r2SCAN+rVV10 run on PbF₂ (β polymorph), (111) surface, top Pb atom (originally bonded to 7 F) carrying 2 Br (the surface has 2 F fewer), 1.35 nm^2 surface supercell finished: Bader charge of the Pb atom = 1.49 e, total Bader charge of the ligands = -1.37 e, outward displacement of the Pb atom = -0.15 Å, length of the Pb atom's shortest bond to the surface = 2.37 Å, number of the Pb atom's remaining bonds to the surface = 5
r2SCAN run on zinc blende BP, Pb at the B position finished: Bader charge of the Pb atom (defect charge +1) = 0.60 e, Bader charge of the Pb atom (defect charge 0) = 0.55 e